Calculated properties

PbClI (P4/nmm) | HSE06 | formation energy -1.0 eV per atom
PbCdSn<sub>2</sub>Se<sub>4</sub> (Cccm) | r2SCAN | formation energy -0.5 eV per atom
AgPd<sub>5</sub>InSb (I4mm) | optB88-vdW (remark: doubtful: it includes the strain energy of another functional's geometry) | formation energy -0.2 eV per atom
ZrTi<sub>2</sub>Re<sub>8</sub>Al (P3m1) | HSE06 (remark: doubtful: it includes the strain energy of another functional's geometry) | formation energy -0.3 eV per atom
PdAu2In3Sn (P-1) | PBEsol | formation energy -0.3 eV per atom
Hf<sub>3</sub>S<sub>2</sub>Se<sub>3</sub>Te (Cm) | optB86b-vdW (remark: doubtful: it includes the strain energy of another functional's geometry) | formation energy -1.4 eV per atom
SrSe3 (P-421m) | r²SCAN+rVV10 | formation energy -1.2 eV per atom
Rb<sub>2</sub>PtC<sub>6</sub>N<sub>6</sub> (P-31m) | LDA (remark: doubtful: it includes the strain energy of another functional's geometry) | formation energy 0.1 eV per atom
Hf<sub>4</sub>NbC<sub>2</sub>N<sub>3</sub> (Cm) | PBEsol | formation energy -1.5 eV per atom
ZrIr<sub>2</sub>Si (Cmcm) | vdW-DF (remark: doubtful: it includes the strain energy of another functional's geometry) | formation energy -0.9 eV per atom
ScZnIn<sub>2</sub> (Cmcm) | HSE06 (remark: doubtful: it includes the strain energy of another functional's geometry) | formation energy -0.3 eV per atom
Ti3VCN3 (R3m) | vdW-DF-C09 (remark: doubtful: it includes the strain energy of another functional's geometry) | formation energy -1.8 eV per atom
KLiS (P6<sub>3</sub>/mmc) | OFR2 (remark: doubtful: it includes the strain energy of another functional's geometry) | formation energy -1.3 eV per atom
VGaO<sub>2</sub> (R-3m) | r2SCAN | formation energy -1.9 eV per atom
BaScZn2 (P4/mmm) | r²SCAN-L (remark: doubtful: it includes the strain energy of another functional's geometry) | formation energy -0.2 eV per atom
Bi<sub>2</sub>Sb<sub>2</sub>S<sub>3</sub>Te<sub>3</sub> (Pm), two-dimensional crystal, 1L | r²SCAN+D3(BJ) | formation energy -0.2 eV per atom
FeNi5 (P4/mmm) | HSE06 (remark: doubtful: it includes the strain energy of another functional's geometry) | formation energy -0.1 eV per atom
SrZn<sub>2</sub>AlSi (I4mm) | r²SCAN+D3(BJ) | formation energy -0.3 eV per atom
gallium orthoniobate (GaNbO<sub>4</sub>) (Pnc2) | LAK (remark: doubtful: it includes the strain energy of another functional's geometry) | formation energy -2.7 eV per atom
anti-K2NiF4-type K<sub>4</sub>OBr<sub>2</sub> | MACE-MPA-0 (machine-learned potential) | formation energy -1.6 eV per atom
TaRu<sub>3</sub> (P6<sub>3</sub>/mmc) | SOGGA | formation energy -0.2 eV per atom
sodium hydride (NaH) (Fm-3m) | r2SCAN | formation energy -0.3 eV per atom; vs experimental value: formation enthalpy = -56.3 kJ/mol (rock-salt, 298 K)
Ba2SnBi2 (P4/mbm) | PBEsol | formation energy -0.7 eV per atom
InSb<sub>5</sub>Te<sub>9</sub> (Cm) | rVV10 | formation energy -0.1 eV per atom
Lu<sub>2</sub>TaNbO<sub>8</sub> (C2) | LAK (remark: doubtful: it includes the strain energy of another functional's geometry) | formation energy -3.5 eV per atom
Ca<sub>2</sub>MgO<sub>3</sub> (Immm) | r²SCAN+D3(BJ) | formation energy -3.1 eV per atom
Cs<sub>4</sub>Rb<sub>4</sub>ZnHgBi<sub>4</sub> (C2/m) | PBEsol | formation energy -0.4 eV per atom
PdCuSn (I4/mmm) | OFR2 (remark: doubtful: it includes the strain energy of another functional's geometry) | formation energy -0.2 eV per atom
La<sub>4</sub>YSn<sub>3</sub> (I4/mcm) | MACE-MPA-0 (machine-learned potential) | formation energy -0.7 eV per atom
K<sub>10</sub>PdPtAg<sub>2</sub>O<sub>4</sub> (I4/mmm) | PBEsol | formation energy -0.6 eV per atom
SrCa3Zn (Cm) | HSE06 (remark: doubtful: it includes the strain energy of another functional's geometry) | formation energy -0.1 eV per atom
Ca<sub>2</sub>BiSbO<sub>7</sub> (Imma) | r2SCAN | formation energy -2.1 eV per atom